Simulation summary

According to binary-encounter-Bethe (BEB) theory on Hartree-Fock orbitals with an ωB97M-V threshold, gaseous GeH2I2 (name: diiodogermane) (remark: not checked against measurements) has a total electron-impact ionization cross section at the peak of 14.5 Å² and a position of the maximum in the electron ionisation cross-section of 54 eV.
According to PBE0-D3(BJ)//ωB97X-D3(BJ), gaseous HfCl⁺ (singlet, cation of: hafnium monochloride) has a S–T gap E_triplet − E_singlet (without ZPVE) of 0.13 eV.
At the PBE0-D3(BJ)//ωB97X-D3(BJ) level, the gas-phase dissociative electron attachment e⁻ + InHEt2 → InHEt + C2H5⁻ (remark: not checked against measurements) shows an E_th (thermochemical, 0 K) of 2.72 eV.
According to HSE06//r²SCAN+rVV10, the reaction O(surface) + Br2(g) → 2 Br(surface) + 1/2 O2(g) on initially bare anatase TiO2(101), after replacing 0.9 O per nm² by 2 Br each (1.16 nm² cell) (remark: not checked against measurements) has a mean reaction energy between zero coverage and this coverage of 0.79 eV.